Simulation summary

With PET-OMat-S (machine-learned potential), we obtain for Au<sub>4</sub>Si (I-42m) (under uniaxial strain of -4.5% in the [110] direction, other dimensions fixed) (remark: without LO-TO splitting) a highest zone-center phonon frequency of 324 cm-1. Calculations on Ca<sub>2</sub>STe (R3m) with DFT-r2SCAN (remark: without LO-TO splitting) yield a highest zone-center phonon frequency of 257 cm-1. With DFT-PBEsol, we obtain for AlGaP<sub>2</sub>O<sub>8</sub> (Cm) (remark: without LO-TO splitting) a highest zone-center phonon frequency of 1194 cm-1. With DFT-r2SCAN, we obtain for Ba2SnO4 (P21/m) (at 4 GPa) (remark: without LO-TO splitting) a highest zone-center phonon frequency of 695 cm-1.